DFT results

With HSE, we obtain for the (100) surface of MgTl2Cl4 (space group C2/m) (11.6 Å film) an average nearest-neighbor distance of 2.661 Å, an extent of the slab's atomic coordinates along the surface normal of 9.477 Å and a shortest interatomic contact of 2.466 Å.

Calculations on the Ti2NbAl9 (001) surface (space group Immm) (11.5-Å-thick slab) with r²SCAN yield an average nearest-neighbor distance of 2.704 Å, an extent of the slab's atomic coordinates along the surface normal of 9.652 Å and a shortest interatomic contact of 2.691 Å.

Calculations on the La3SnSb2 (100) surface (space group Immm) (9.0-Å-thick slab) with r²SCAN yield an average nearest-neighbor distance of 3.183 Å, an extent of the slab's atomic coordinates along the surface normal of 7.368 Å and a shortest interatomic contact of 3.136 Å.

With r²SCAN, we obtain for the Pt5Al (100) surface (space group C2/m) (5.7-Å-thick slab) an average nearest-neighbor distance of 2.623 Å, an extent of the slab's atomic coordinates along the surface normal of 3.516 Å and a shortest interatomic contact of 2.610 Å.